DFT results

HSE gives H added to a threefold-coordinated Si atom (bonded to three C) near the 4H-SiC(11-20)–SiO2 interface (0.8 Å on the 4H-SiC side of interface 1) (remark: one site in one model; one charge is only metastable; a lower structure may be missing; this method missed its lab check) a +1/0 trap level above the valence band edge of 4H-SiC of -0.06 eV.